HgInSb₂ (R3̄m, no. 166)
functional: the relaxation of a second structure type (r2SCAN+rVV10)
DFT band gap change on transformation to the chalcopyrite structure: 0.00 eV
volume change on transformation to the chalcopyrite structure: 25.4 %